Calculated properties

According to PBE+D3(BJ), CuC5N3H4S [P2_1] (at 2 GPa) (remark: doubtful) has a conduction-band effective mass of 3.76 m0. At the PBE level, CuNbO3 [R-3] (remark: doubtful) shows a conduction-band effective mass of 2.40 m0. According to PW91, Ba2ZrTiO6 [P4/mmm] has a conduction-band effective mass of 0.63 m0. At the PBEsol level, GeSO3 [P2_1/m] shows a conduction-band effective mass of 0.77 m0. At the PBEsol level, GeHf3O8 [C2] shows a conduction-band effective mass of 0.71 m0. According to PBE, Hf2SnSiO8 [I-4m2] (+2.4% uniaxial strain along [110], other dimensions held) has a conduction-band effective mass of 0.54 m0. According to PBE, BiFe2AlO6 [R3] (-3% biaxial strain in the (0001) plane) has a conduction-band effective mass of 1.89 m0. At the r2SCAN level, Si5GeN8 [Pm] (+3% biaxial strain in the (001) plane, other dimensions held) shows a conduction-band effective mass of 0.42 m0. According to LAK, BaSnHf2O6 [P4/mmm] has a conduction-band effective mass of 0.68 m0. At the r2SCAN+D3(BJ) level, Cd2ZnCl6 [P-3m1] (+4.5% uniaxial strain along [11-20], other dimensions held) shows a conduction-band effective mass of 0.39 m0. At the PBE level, MoWSe4 [P-3m1] shows a conduction-band effective mass of 0.52 m0. According to rSCAN, La5AlO9 [P3m1] has a conduction-band effective mass of 0.91 m0. According to r2SCAN+D3(BJ), InBNP [R3m] has a conduction-band effective mass of 0.16 m0. According to LDA, GaAl3O6 [Cm] has a conduction-band effective mass of 0.38 m0. According to PBE, a sheet of WMoS4 has a conduction-band effective mass of 0.40 m0. According to PBEsol, ZrSi2O6 [C222] has a conduction-band effective mass of 0.62 m0.